First-principles data

WC run on HfTi3S4O4 (Cmmm, no. 65) (remark: doubtful: the cell and its end members may not have kept one structure) finished: mixing energy relative to HfTi3O8 and HfTi3S8 in the Cmmm structure = 124.4 meV per atom